Simulation summary

The (11-20) face of hexagonal RbCuSe (space group P63/mmc, #194) was studied in r²SCAN+rVV10, where its surface energy γ equals 0.4 J m-2.
Within r²SCAN+rVV10, the (210) face of cubic CsAg (space group Fm-3m, #225) is found to have a surface energy γ of 0.2 J m-2.
Within r2SCAN, the (41-50) face of rhombohedral ordered CsRb1.5K0.5TaO4 (space group R3, #146) is found to have a surface energy γ of 0.3 J m-2.
The (100) face of triclinic CeHf7O16 (space group P1, #1) was studied in r2SCAN, where its surface energy γ equals 1.3 J m-2.